Computed values

| Compound | Symmetry | System | Method | Remark | Result | measured |
|---|---|---|---|---|---|---|
| Ti6VMoC4 | R3m | neutral V interstitial, 24-atom cell | r2SCAN meta-GGA | - | largest shift of a host atom 0.445 Å | - |
| CsRb4Br5 | Immm | Ba-for-Rb substitution (BaRb) (site 2 of 2), 1/12 substitution | DFT-LDA | - | calculated widest gap near the Fermi level 4.115 eV; calculated gap between filled and empty levels 0.000 eV | - |
| Hf3MoC2Si2 | P3m1 | neutral missing C atom (VC) (next to 6 Hf), relative to the pure elements, supercell of 32 atoms | PET-OMat-S (machine-learned potential) | - | formation energy 3.1 eV | - |
| BiTaO4 | P-1 | Nb-for-Bi substitution (NbBi) (site 1 of 2), 1/4 substitution | HSE06 hybrid DFT | doubtful: differences from other cells or methods may come from unequal k-meshes, smearings or other settings | largest spin moment on one atom 1.174 μB | - |
| Ac2SiBr2 | P-3m1 | atomically thin sheet, 3L | r2SCAN+D3(BJ) | - | calculated band gap 0.7 eV | - |
| Li2HfCl6 | - | Se-for-Cl substitution (SeCl) in a sheet, 1/24 substitution | r2SCAN+D3(BJ) | - | net spin moment of the cell 1 μB; largest spin moment on one atom 0.623 μB | - |
| YMn2PN | Cmcm | (100) surface plane, slab thickness = 5.4 Å | SOGGA | doubtful: the cells may be in different spin or electronic states, so their differences needn't come from the stated change | work function 3.7 eV | - |
| NaMg2InSe4 | I-42m | (100) surface plane, slab thickness = 6.2 Å | HSE06 hybrid DFT | - | electron affinity 3.7 eV | - |
| Ru | - | (10-11) surface plane, slab thickness = 10.2 Å | HSEsol | - | work function 5.1 eV | Ru (P63/mmc): work function = 4.52 eV (mean of literature values, surface cleanliness less certain) |
| Rb2Sb2Al2O7 | P-3m1 | Cl substituting for O (5-fold site), 1 in 14 | MS-B86bl | - | calculated widest gap near the Fermi level 1.862 eV; calculated gap between filled and empty levels 0.880 eV | - |
| CuRh5Al9 | R3 | - | PET-OMat-S (machine-learned potential) | - | bulk modulus 133 GPa | - |
| AcCN2F | P21/m | (010) surface, 10.3 Å film | DFT (PBEsol) | - | electron affinity 1.2 eV | - |
| LaAgAl4Ge2 | R-3m | - | HSE06 hybrid DFT | - | density of states within about 0.4 eV of the Fermi level 0.190 states/eV per atom | - |
| Nb3In | P4/mmm | - | DFT-LDA | - | density of states within about 0.2 eV of the Fermi level 0.656 states/eV per atom | - |
| LuSc5Ru4Al2 | I4/mmm | - | PET-OMAD-S (machine-learned potential) | - | bulk modulus 113 GPa | - |
| Ba5CaSi12 | R3m | middle dopant pair | r2SCAN meta-GGA | - | density of states within about 0.4 eV of the Fermi level 0.516 states/eV per atom | - |
| Fe6BSi2 | P31m | neutral Fe-on-Si antisite defect (FeSi), 27-atom host supercell | r2SCAN meta-GGA | - | density of states within about 0.4 eV of the Fermi level 0.481 states/eV per atom; spin polarisation near the Fermi level -49.18 %; net spin moment of the cell 44.22 μB; largest spin moment on one atom 2.922 μB | - |
| In5Ga2P3Sb4 | Cm | neutral In interstitial, 42-atom cell | DFT-LDA | - | calculated gap between filled and empty levels 0.000 eV | - |
| CaSnF6 | Fm-3m | (001) surface plane, slab thickness = 12.7 Å | HSE12s | - | electron affinity 3.5 eV | - |
| MnNi2Zn | Fm-3m | - | SOGGA | - | density of states within about 0.4 eV of the Fermi level 0.606 states/eV per atom; spin polarisation near the Fermi level -22.46 %; largest spin moment on one atom 3.338 μB | - |
| CsAg3Se2 | C2/m | (100) surface plane, slab thickness = 7.6 Å | HSE06 hybrid DFT | - | surface energy 0.3 J/m² | - |
| TiV5Mn4 | P4/mmm | (110) surface plane, slab thickness = 8.1 Å | HSEsol | - | work function 4.8 eV | - |
| InAl2N2As | Cm | P substituting for N (site 1 of 4), 1 in 12 | vdW-DF2 | - | density of states within about 0.4 eV of the Fermi level 0.052 states/eV per atom | - |
| Y8Ti | - | slab model of the (100) surface, slab thickness ca. 10 Å, Miller indices {110} referred to the underlying cubic lattice | HSE06 hybrid DFT | - | density of states within about 0.2 eV of the Fermi level 1.236 states/eV per atom | - |